Calculated properties

r²SCAN gives Zr2Cu4Si3Ge (Amm2, orthorhombic) (remark: doubtful) an electronic density of states near the Fermi level (within about 0.4 eV) of 0.252 states/eV per atom.
vdW-DF-cx predicts that TaAu (Cmmm, orthorhombic) has an electronic density of states near the Fermi level (within about 0.4 eV) of 0.759 states/eV per atom.
revTPSS gives CsSbN (C2/m) an electronic density of states near the Fermi level (within about 0.4 eV) of 0.632 states/eV per atom.
LDA predicts that A15 Nb3Bi has an electronic density of states near the Fermi level (within about 0.4 eV) of 0.704 states/eV per atom.
PBEsol predicts that CrFe2Pd2 (Fmmm, orthorhombic) (remark: doubtful) has an electronic density of states near the Fermi level (within about 0.4 eV) of 1.122 states/eV per atom, a spin polarization around the Fermi energy of -11.68 %, an ω_max(Γ) of the simulation cell of 285.9 cm-1 and a maximum spin magnetic moment on a single atom of 2.145 μ_B.
r²SCAN gives Cu10SnGe (C2/m) (at 3 GPa) an electronic density of states near the Fermi level (within about 0.4 eV) of 0.272 states/eV per atom.
HSE06 predicts that BaPd2Sn2 (P-1, triclinic) (remark: doubtful) has an electronic density of states near the Fermi level (within about 0.4 eV) of 0.378 states/eV per atom.
optB88-vdW predicts that MgAuGa (F-43m) has an electronic density of states near the Fermi level (within about 0.4 eV) of 0.393 states/eV per atom.